r²SCAN run on CdCs₄Se₃ (space group P6̄, No. 174) finished: energy of formation = -1.18 eV per atom
r²SCAN+rVV10 run on In₂Te₃ (space group Cc, No. 9) finished: energy of formation = -0.41 eV per atom [measured: In2Te3 (F-43m): formation enthalpy -47 kcal/mol (298 K)]
r²SCAN run on AlSr₂SbO₆ (space group R3̄m, No. 166) finished: energy of formation = -2.74 eV per atom
r²SCAN run on MnIrPt (space group I4mm) finished: energy of formation = -0.35 eV per atom
GGA-PBE run on AuCuCr₂ (space group P4/mmm, No. 123) finished: energy of formation = 0.10 eV per atom
r²SCAN run on Be₂BPN₄ (space group Pc, No. 7) finished: energy of formation = -1.19 eV per atom
r²SCAN run on Ga₂Rh₂Sr (space group I4/mmm, No. 139) finished: energy of formation = -0.76 eV per atom
r²SCAN run on Cu₃Mn₃GeP₂ (space group P6̄2m, No. 189) finished: energy of formation = -0.28 eV per atom
r²SCAN run on NbThO₄F (space group C2/c, No. 15) finished: energy of formation = -3.35 eV per atom
r²SCAN+rVV10 run on MgSiF6 (space group R-3) finished: energy of formation = -3.54 eV per atom
r²SCAN run on CuMn₂LiAs₂ (space group P4/nmm, No. 129) finished: energy of formation = -0.46 eV per atom
r²SCAN+U run on FeLi₂GeO₄ (space group Cm, No. 8) finished: energy of formation = -1.96 eV per atom
r²SCAN+rVV10 run on ordered Cs₀.₅Na₂.₅As (space group P3m1, No. 156) finished: energy of formation = -0.49 eV per atom
GGA-PBE run on IrLaGe (space group P2₁3, No. 198) finished: energy of formation = -0.82 eV per atom
r²SCAN run on TaFeBa₂O₆ (space group Fm3̄m, No. 225) finished: energy of formation = -2.92 eV per atom
r²SCAN run on δ-P3N5 (space group C2/c) finished: energy of formation = -0.06 eV per atom [measured: P3N5 (phase not stated): formation enthalpy -71.4 kcal/mol (298 K)]
r²SCAN run on HfZr2Al (space group P4/mmm) finished: energy of formation = -0.28 eV per atom
GGA-PBE run on Co₁₅La₂Li₂ (space group R3̄m, No. 166) finished: energy of formation = -0.01 eV per atom
vdW-DF-cx run on SmO₂H₂Br (space group P2₁/m, No. 11) finished: energy of formation = -2.06 eV per atom
r²SCAN run on Ir₃LaGe₂ (space group P6/mmm, No. 191) finished: energy of formation = -0.72 eV per atom
r²SCAN+rVV10 run on BaLi₂O₂ (space group P3̄m1, No. 164) finished: energy of formation = -2.20 eV per atom
r²SCAN+U run on MnSiTeO₆ (space group P312, No. 149) finished: energy of formation = -2.01 eV per atom
r²SCAN+rVV10 run on AgSrSb (space group P6₃/mmc, No. 194) finished: energy of formation = -0.87 eV per atom
r²SCAN run on Tl₅Mg₄Sm (space group P4/m, No. 83) finished: energy of formation = -0.14 eV per atom